bixbyite In2O3 (Ia-3), Sc on In's site, charge +1, spin 1/2, on the In site with 6 O at a mean 2.19 Å, about C1 symmetry / HSE06 / summed spin population Σρ(In): -0.03 electrons / summed spin population Σρ(O): 1.04 electrons / summed spin population Σρ(Sc): -0.01 electrons